Calculated properties

r²SCAN predicts that GeO2, doped with 10^15.1 cm⁻³ Ga, grown at 950 °C with anion share 0.9 and 10^0 bar of hydrogen (remark: hydrogen from H2 or its compound with the anion, whichever gives it the lower chemical potential) has a Fermi level at 300 K of 0.270 eV, an acceptor level of 0.112 eV, a log10 of the compensating charge per cm³ of 13.18 and a supersaturation of -2.04 eV.